Compound	Space group	Case	Method	Remark	Result
VPt3SSe7	Pm	-	r2SCAN+D3(BJ)	-	lattice constant a 6.402 Å; lattice constant b 3.657 Å; lattice constant c 10.45 Å
Hf4Co2CuRh	P4/mmm	-	PET-OMat-S (machine-learned potential)	-	volume 16 Å³/atom
monoclinic CoGeO3	-	-	PBEsol+DMFT	-	largest lasting moment of a d shell in the paramagnet 2.888 μB; largest instantaneous moment of a d shell 2.908 μB
Mg2FeTaO6	R3	neutral O vacancy (site 1 of 2), 40-atom cell	DFT-PBEsol	not the ground state	net spin moment of the cell 18 μB; largest spin moment on one atom 3.719 μB